excess Ag atom in non-crystalline Ni55W45, relaxation started from the biggest holes in the network, averaged over sites
functional: PBEsol on r2SCAN geometries
remark: not checked against measurements; a learned potential made the glass
heat of solution relative to bulk Ag: 1.39 eV

excess La atom in non-crystalline Ta50C25N25, relaxation started from the biggest holes in the network, averaged over sites
functional: RPBE on r2SCAN geometries
remark: not checked against measurements; a learned potential made the glass; an estimate, as the glass settled further at some sites
heat of solution relative to bulk La: 0.73 eV